Computed values

crystal & space group & method & result \\
\hline
C$_{30}$H$_{22}$Co$_2$N$_4$O$_{10}$ & P-1, No. 2 & HSE06 & theoretical least direct gap 3.25 eV \\
MgPt3O6 & Cmmm & GW (G0W0@r²SCAN) & theoretical least direct gap 1.27 eV; quasiparticle weight at valence top 0.72; quasiparticle weight at conduction bottom 0.74; theoretical band gap with spin-orbit coupling 1.15 eV; theoretical least direct gap with spin-orbit coupling 1.20 eV \\
SnPdNaO$_4$ & Imma, No. 74 & HSE06 & theoretical least direct gap 2.14 eV \\
BeCs$_2$GeTe$_4$ & Fddd, No. 70 & r²SCAN+rVV10 & theoretical least direct gap 1.31 eV; theoretical band gap with spin-orbit coupling 1.06 eV \\
Cs2TlBaBr6 & P21/c & r²SCAN+rVV10 & theoretical least direct gap 0.36 eV; theoretical band gap with spin-orbit coupling 0.34 eV \\
Ni$_2$LiNaF$_6$ & R3, No. 146 & HSE06 & theoretical least direct gap 6.31 eV \\
C$_{20}$H$_{30}$Br$_2$Th & Fmm2, No. 42 & HSE06 & theoretical least direct gap 4.03 eV; theoretical band gap with spin-orbit coupling 3.97 eV; theoretical least direct gap with spin-orbit coupling 3.97 eV \\
SnGeSe2 & P21/m & HSE06 & theoretical least direct gap 1.30 eV; theoretical band gap with spin-orbit coupling 0.97 eV; theoretical least direct gap with spin-orbit coupling 1.29 eV \\